First-principles data

Compound  Space group  Case  Theory  Result
RaMoO<sub>4</sub>  I4<sub>1</sub>/a, #88  temperature: 300  Boltzmann equation in PET-MAD, on a structure that the potential relaxed and DFT didn't  ratio of coherences' conductivity κ<sub>C</sub> to total lattice thermal conductivity at room temperature (Boltzmann equation, machine-learned force field) 19 %; 4-phonon scattering normalised by total scattering for heat-transporting modes at room temperature (phonon Boltzmann equation, MLFF) 22 %; thermal-conductivity-weighted median phonon mean free path at room temperature from the BTE with a machine-learning interatomic potential 7.6 nm
BaCdTi<sub>2</sub>O<sub>6</sub>  Pmc2<sub>1</sub>, #26  window: 120 400  r²SCAN  position of the strongest Raman peak between 120 and 400 cm⁻¹ 320 cm^-1; Raman scattering efficiency of the strongest peak in the 120–400 cm⁻¹ range 706.9 10⁻⁹ per cm and steradian; differential Raman cross-section per unit volume summed over all non-LO lines between 120 and 400 cm⁻¹ 3704.3 10⁻⁹ per cm and steradian; integrated intensity of the dominant Raman line in the 120 to 400 cm⁻¹ window normalised to the sum over all lines above 50 cm⁻¹ (LO lines excluded) 12 %; maximum phonon frequency ω<sub>max</sub> at the Gamma point (no NAC) 809 cm^-1
CsCd13  Fm-3c  -  r²SCAN  majority-minus-minority spin polarisation of the current 0.0 %
BaFe2S4  Imm2  -  r2SCAN+rVV10  calculated E<sub>g</sub>^dir 1.34 eV
CaAl<sub>2</sub>Ge<sub>2</sub>  P-3m1, #164  -  GGA-PBEsol  electrical resistivity of a square nanowire 8 nm wide at room temperature 99.2 μΩ cm
Hf<sub>3</sub>N  R-3c, #167  -  r²SCAN  theoretical density 13.16 g/cm^3; E<sub>compound</sub> − E<sub>competing</sub> phases 23 meV/atom; atomisation energy per atom 7.00 eV atom⁻¹; total DOS at the Fermi energy 0.66 per eV per atom
LuAl(BO<sub>3</sub>)<sub>2</sub>  R-3, #148  -  r²SCAN  calculated E<sub>g</sub>^dir 6.54 eV
NaRaP  P63/mmc  -  HSE  calculated E<sub>g</sub>^dir 1.42 eV
PrPdSi<sub>3</sub>  I4mm, #107  -  r2SCAN, for the best-conducting or the mean polarisation  ħω_p of the lowest plasmon (most conductive polarisation or polarisation average) 16.16 eV
MgHgIn  Imm2  -  r²SCAN  bandwidth of hyperbolic dispersion 0.00 eV; CIELAB chroma C*<sub>ab</sub> 1; lightness L* 92; red–green coordinate a* -1; b* value -1; minimum plasma energy over polarizations 7.97 eV
HgGaF<sub>4</sub>  P-1, #2  -  r²SCAN  theoretical density 6.28 g/cm^3; atomisation energy per atom 3.49 eV atom⁻¹
TiRhGa  P63/mmc  -  r2SCAN+rVV10  ΔH<sub>f</sub> -0.80 eV atom⁻¹
RbYO<sub>2</sub>  P6<sub>3</sub>/mmc, #194  gap: G0W0  the Bethe-Salpeter equation (on r2SCAN's bands)  BSE binding energy of the lowest singlet exciton 0.675 eV; E(first bright exciton) − E(S<sub>1</sub>) 34 meV; energy of the first non-dark singlet exciton relative to the lowest singlet 34 meV; total oscillator strength f<sub>tot</sub> of the first bright exciton 1.08 per nm³; polarization-maximized oscillator strength of the lowest bright excitonic transition 3.2 per nm³; singlet–triplet energy gap ΔE<sub>ST</sub> 127.8 meV
strontium zinc oxide  I-42d, #122  -  HSE  ΔH<sub>f</sub> -2.06 eV atom⁻¹
KGdS<sub>4</sub>  P4/nbm, #125  -  r²SCAN  volume 23.6 A^3/atom
RbPbCl3  R3c  -  HSE  calculated E<sub>g</sub>^dir 3.71 eV
Mg4O3(CN2)  R-3m  -  r²SCAN  electron density-of-states effective mass 3.46 m0; lightest principal electron mass 1.12 m0; electron effective mass in the heaviest direction 6.67 m0; vertical energy gap from the conduction band edge to the next band up 2.81 eV; valence-band DOS effective mass 5.45 m0; effective hole mass m<sub>h</sub>* along the direction of smallest mass 1.83 m0
PbOsO3  P-1  -  r²SCAN  volume 16.7 A^3/atom
NbFeRu<sub>2</sub>  P4/mmm, #123  -  r²SCAN  ΔH<sub>f</sub> -0.20 eV atom⁻¹
BeCN2  P1  -  r2SCAN+rVV10  effective hole mass m<sub>h</sub>* along the direction of largest mass 8.87 m0; vertical energy spacing from the valence band edge to the next band below 1.04 eV; smallest vertical gap to the next band up among states near the conduction band edge 4.29 eV; minimum direct VB1–VB2 splitting near the VBM 0.86 eV
W<sub>3</sub>Re<sub>2</sub>B<sub>4</sub>C<sub>3</sub>  P3m1, #156  -  time-dependent r2SCAN  main peak position of the TDDFT energy-loss function 27.8 eV
AgAuSe  Cmme  -  r²SCAN  effective mass of electrons 0.20 m0
KScOF<sub>2</sub>  P4/mmm, #123  -  r²SCAN  high-frequency relative permittivity 2.87; lowest optical phonon frequency 120 cm^-1; highest optical phonon frequency for q → 0 including the nonanalytic term 793 cm^-1; largest principal refractive index 1.89; largest principal value of Z*(Sc) 5.90 e
K<sub>3</sub>CuMo<sub>2</sub>O<sub>8</sub>  C2/c, #15  compare: mixture  DFT-LDA  LDA equilibrium volume 14.91 A^3/atom; LDA formation energy -2.091 eV atom⁻¹
Ti<sub>2</sub>TcRu  P4/mmm, #123  -  r²SCAN  phonon-limited resistivity along the most conductive direction at room temperature 9.46 μΩ cm; resistivity anisotropy ρ<sub>max</sub>/ρ<sub>min</sub> 1.02; phonon-limited resistivity at 77 K from the Ziman formula (r2SCAN) 1.03 μΩ cm; temperature coefficient of the phonon-limited resistivity at room temperature in r2SCAN 0.384 % per K; r2SCAN Drude scattering time τ at room temperature 13.8 fs; plasma energy ħω_p (r2SCAN) 6.11 eV
AgBiTe2  R-3m  temperature: 300, doping: 20  a relaxation time of 10 fs in r2SCAN with spin-orbit coupling  peak thermoelectric power factor (PF) for electrons at room temperature with a constant relaxation time of 10 fs 19.3 μW/(cm K²); peak thermoelectric power factor (PF) for holes at room temperature with a constant relaxation time of 10 fs 51.3 μW/(cm K²)
Cs<sub>2</sub>TlInF<sub>6</sub>  Fm-3m, #225  -  r²SCAN  theoretical density 5.49 g/cm^3; E<sub>compound</sub> − E<sub>competing</sub> phases -8 meV/atom; atomisation energy per atom 3.88 eV atom⁻¹
CsPt<sub>2</sub>Bi<sub>2</sub>  I4/mmm, #139  -  r2SCAN+rVV10  minimum plasma energy over polarizations 1.17 eV; solar absorptivity of a planar surface 53 %; plasmonic FOM (−Re ε/Im ε) at 1550 nm 2.56; reflectance at 1550 nm 78 %; polarization contrast in reflectance at 1550 nm 46 points
KNaSn<sub>4</sub>  F-43m, #216  -  r2SCAN, from the optical spectrum  plasma frequency of the conduction electrons 8.05 eV
ZnIrReO<sub>6</sub>  P312, #149  -  a learned potential, on a structure that the potential relaxed and DFT didn't  volume after relaxation with a machine-learning interatomic potential instead of DFT 10.76 A^3/atom; MLFF formation energy E<sub>form</sub> of the MLFF-optimised structure without DFT re-optimisation -1.275 eV atom⁻¹; MLIP energy above competing phases (MLIP-relaxed structure, no DFT relaxation) 149 meV/atom
CaYIr4  F-43m  -  r²SCAN  ΔH<sub>f</sub> -0.71 eV atom⁻¹
SrIn4  I4/m  -  GGA-PBEsol  volume 27.4 A^3/atom